orthorhombic SrIrO$_3$
functional: DFT-PBE
magnetic moment per atom: 0.05 μB/atom